Computed values

| Crystal | System | Theory | Remark | Result |
|---|---|---|---|---|
| Al(C2H5)3 adsorbed on the Cl-precovered Al-terminated θ-CuAl2(001) surface (8.2 Cl atoms/nm²) | slab area 1.46 × 10⁻¹⁴ cm² per cell | r²SCAN+rVV10//rev-vdW-DF2 | the same calculation in rev-vdW-DF2 missed its lab check on clean surfaces; the surface itself rearranges | surface binding energy of the adsorbate, Eb (negative if bound) -0.68 eV |
| an isolated pair of neutral Ar and Fe atoms | lowest electronic state found, spin-unrestricted | scalar-relativistic r²SCAN | - | difference between the numbers of majority- and minority-spin electrons at 2 Å 4; difference between the numbers of majority- and minority-spin electrons at 2.2 Å 4; difference between the numbers of majority- and minority-spin electrons at 2.4 Å 4; difference between the numbers of majority- and minority-spin electrons at 2.6 Å 4; difference between the numbers of majority- and minority-spin electrons at 2.8 Å 4; difference between the numbers of majority- and minority-spin electrons at 3 Å 4 |
| MgO in the rock-salt structure with Be occupying 1 of the 16 Mg sites in the cell | (111) film at -2% biaxial strain, space group Cm, pseudocubic axes a ≤ b ≤ c, single domain at 0 K and fixed strain | r²SCAN+rVV10 with PBEsol's Born charges and ε∞ | not checked against measurements; r2SCAN+rVV10 missed a lab check of how strain shifts anatase's soft mode; r2SCAN+rVV10 misses the rise in permittivity seen in real (Be,Mg)O films | field-induced polarization perpendicular to the film at 1 MV/cm, for the softer field polarity 0.79 μC cm⁻²; dielectric energy storage density under 1 MV/cm perpendicular to the film for the softer field sign 0.40 J/cm³ |
| Al-doped rutile TiO2 with 2 Al replacing Ti and 1 O vacancy per 8 formula units | (001) epilayer, -2% biaxial strain, most stable atomic arrangement identified, sp. gr. Cm | r²SCAN+rVV10 | not checked against measurements | effective coordination number of Ti 5.4; maximum displacement of titanium atoms from their ideal sites 0.42 Å; maximum displacement of oxygen atoms from their ideal sites 0.28 Å |